GeGa$_{2}$O$_{4}$ in Ama2, #40, Al$_{\mathrm{Ga}}$, 1 in every 12 substituted | hybrid DFT (HSE06) | substitutional energy -2.90 eV
ZnN6 in P1, P substituting for N (site 5 of 8), 1 in 24 | hybrid DFT (HSE06) | substitutional energy 0.62 eV